[RPBE ΔSCF on r2SCAN+rVV10 geometries] bare Rh(111), surface Rh atom (bonded to 9 Rh, and to Cl of the adsorbate; level with the adsorbate-free surface's top heavy atom; one of 6 alike) beside the adsorbed product of the step TiCl3* → TiCl2* + Cl* (earlier: TiCl4 dissociates at its bond to Cl), coverage 1.01 per nm² (remark: its lab check passed, but had no case like this; the product may have lower forms): Rh 3d5/2 core-level binding energy (CLBE, Fermi-level reference, aligned to one measured peak) = 306.89 eV, Rh 3d5/2 binding energy shift relative to the substrate peak = -0.33 eV